DFT results

Cs3Mo2N5 (space group I41) was studied in Boltzmann equation in r2SCAN, where its mean width of the phonons, as a share of their frequency, in r2SCAN at 300 K equals 12.0 %.